According to AM05, the (11-20) surface of Mg2HgZnTe4 (P3m1) (4.5 Å film) has a computed smallest direct gap of 2.729 eV.